DFT results

PET-OMAD-S (machine-learned potential) run on BaZn2Al5 in Immm, no. 71 finished: mean atomic volume = 20 Å³ per atom
r2SCAN+rVV10 run on BaSrLa2Co4O10 in I4/mmm, no. 139 (remark: doubtful: the cells may be in different spin or electronic states, so their differences needn't come from the stated change) finished: mean atomic volume = 13 Å³ per atom